Simulation summary

Calculations on Cs$_{3}$KCu$_{2}$F$_{9}$ [P-3m1] with DFT (r2SCAN) yield a V/N of 16.6 Å3/atom.
With r2SCAN shifted to the HSE06 gap, we obtain for RbAuH$_{4}$ [C2/c] a n (λ = 589 nm, E at 8° to c) of 1.76, a RI at 589 nm (along b) of 1.82 and a principal refractive index at 589 nm (axis close to the bc-plane normal) of 1.86.
With DFT (r2SCAN), we obtain for KBi(NH$_{3}$) [Cm] an enthalpy of formation of -0.38 eV/atom.
Calculations on C18H16IS8 [P-1] with r2SCAN+rVV10 yield a carbon 2p density of states at the Fermi energy per eV per carbon atom of 0.096, a hydrogen 1s density of states at the Fermi energy per eV per hydrogen atom of 0.004, a sulfur 3p density of states at the Fermi energy per eV per sulfur atom of 0.37 and an iodine 5p density of states at the Fermi energy per eV per iodine atom of 0.009.
Calculations on MgRh3In2 [Cmmm] with DFT (r2SCAN) yield a Rh 4d electron count per atom (filled states) of 8.6, an occupied Rh 4d band center relative to the Fermi level of -2.16 eV, an In 5s electron count per atom (filled states) of 1.0, an occupied In 5s band center relative to the Fermi level of -6.57 eV, an In 5p electron count per atom (filled states) of 2.1 and an occupied In 5p band center relative to the Fermi level of -3.72 eV.
With r2SCAN+U, we obtain for Fe3Cm(BO3)4 [R32] an average QTAIM charge of Fe of 2.02 e, a ⟨q$_{Bader}$⟩(Cm) of 2.23 e, an average QTAIM charge of B of 2.42 e and an average QTAIM charge of O of -1.50 e.
With DFT (r2SCAN), we obtain for Pd$_{8}$GaSb$_{2}$ [Immm] a plasma frequency ω$_{p}$ of 4.34 eV, an rms electron group velocity at E$_{F}$ of 6.27 ×10⁵ m/s, a product of resistivity and mean free path of 17.2 ×10⁻¹⁶ Ω m², an ω$_{p}$,min of 3.82 eV, a maximum Drude plasma frequency of 4.94 eV and a ρ × λ (best axis) of 13.7 ×10⁻¹⁶ Ω m².
With DFT (r2SCAN), we obtain for CuInP$_{2}$Se$_{6}$ (CIPSe) [P-31c] a r²SCAN energy gap without spin-orbit interaction of 0.55 eV.